First-principles data

1. VRuCoPt [Pmmm], neutral vacancy on the platinum sublattice (v_Pt), cell size N_atoms = 32: r2SCAN mean outward NN displacement Δr around the defect -0.078 Å, maximum change in position of a host atom 0.132 Å
2. HfZr5N3 [Cmmm], neutral vacancy on the hafnium sublattice (V_Hf), cell size N_atoms = 36: r2SCAN mean outward NN displacement Δr around the defect 0.059 Å, maximum change in position of a host atom 0.111 Å
3. Cu2ZnSiSe4 [I-42m], neutral vacancy on the silicon sublattice (V_Si), cell size N_atoms = 32: r2SCAN mean outward NN displacement Δr around the defect -0.114 Å, maximum change in position of a host atom 0.247 Å
4. Ba3MnSn2O9 [P-3m1], neutral Mn-on-Sn antisite, 30-atom cell: r2SCAN mean outward NN displacement Δr around the defect -0.090 Å, maximum change in position of a host atom 0.099 Å